DFT results

Q: What does HSE06 give for Ba₂UN₂S₂ in I4/mmm, no. 139?
A: The calculated energy gap is 1.29 eV.

Q: What does HSE06 give for vanadium dioxyfluoride (VO₂F) in Cc, no. 9?
A: The calculated energy gap is 3.49 eV.

Task: estimate the GW (G0W0@r2SCAN) result for K4BeP2 in R-3m.
Answer: calculated energy gap 2.51 eV

Task: estimate the r²SCAN result for Bi2O2S in Pnnm.
Answer: calculated energy gap 1.23 eV

Task: estimate the DD-r2SCANH result for lithium scandium pyrophosphate (LiScP₂O₇) in P2₁, no. 4.
Answer: calculated energy gap 9.68 eV

Q: What does r²SCAN give for Li₂MgTiO₃ in R3m, no. 160?
A: The calculated energy gap is 0.07 eV.

Task: estimate the PBE0 result for 6H hexagonal perovskite Ba₃SrTa₂O₉.
Answer: calculated energy gap 6.58 eV

Task: estimate the HSE06 result for In₂S₂Br in C2/m, no. 12.
Answer: calculated energy gap 2.23 eV

Q: What does HSE06 give for ZnGa₂SiN₄ in I4̄2m, no. 121?
A: The calculated energy gap is 3.94 eV.

Q: What does r²SCAN give for Li₂RuP₂ in P4/mbm, no. 127?
A: The calculated energy gap is 0.00 eV.

Q: What does GGA-PBEsol give for phosphorus oxynitride (PON) in Pnma, no. 62?
A: The calculated energy gap is 4.13 eV.

Q: What does an optimally tuned hybrid with spin-orbit coupling give for HgInAlS₄ in I4̄, no. 82?
A: The calculated energy gap is 3.05 eV.

Task: estimate the HSE06 result for double perovskite Cs2AgAsCl6 in Fm-3m.
Answer: calculated energy gap 2.23 eV

Task: estimate the HSE06 result for KVMoO₆ in Cm, no. 8.
Answer: calculated energy gap 4.27 eV

Q: What does r²SCAN give for LiAgSn₂Te₃ in R3m, no. 160?
A: The calculated energy gap is 0.67 eV.

Q: What does DD-r2SCANH with spin-orbit coupling give for Ba2(IO3)(OH)3 in P31m?
A: The calculated energy gap is 6.21 eV.

Q: What does HSE06 give for CsIn(OH)₄ in C2, no. 5?
A: The calculated energy gap is 5.15 eV.

Task: estimate the r²SCAN result for NaIr(SO₄)₂ in P3̄, no. 147.
Answer: calculated energy gap 2.94 eV

Task: estimate the HSE06 result for NaAlSe2 in I-42d.
Answer: calculated energy gap 3.68 eV

Task: estimate the HSE06 result for InZrS3Cl in P21/m.
Answer: calculated energy gap 2.06 eV

Task: estimate the HSE06 result for bismuth bromide (BiBr₃) in C2/m, no. 12.
Answer: calculated energy gap 3.49 eV

Q: What does HSE06 give for BaSrCu₄O₄ in I4̄m2, no. 119?
A: The calculated energy gap is 2.83 eV.

Q: What does G0W0 with spin-orbit coupling give for SrAgTeF in P4/nmm, no. 129?
A: The calculated energy gap is 2.44 eV.

Task: estimate the r2SCAN+rVV10 result for RbAuSe in Pmma.
Answer: calculated energy gap 1.43 eV